DFT results

[HSE] beta-SiC, Cl-on-C substitution (Cl_C), q = +2, 1 unpaired spin (remark: from a small supercell, whose images affect the defect strongly): on-site force constant of Cl (in any direction) = 10.4 eV/Å²